Computed values

crystal & space group & case & functional & result \\
\hline
wurtzite aluminium nitride & P6_3mc & complex formed by magnesium incorporated on the aluminum sublattice and boron incorporated on the aluminum sublattice (MgAl–BAl), charge state 0, Cs symmetry & RPBE at r²SCAN's lattice & smallest bond length r(B–N) at the defect centre 1.475 Å \\
alpha-gallium mononitride & - & complex formed by a gallium self-interstitial and boron incorporated on the gallium sublattice (Ga_i–B_Ga), charge state +1, Cs symmetry & PBEsol at r²SCAN's lattice & boron–nitrogen bond distance in the defect center 1.284 Å \\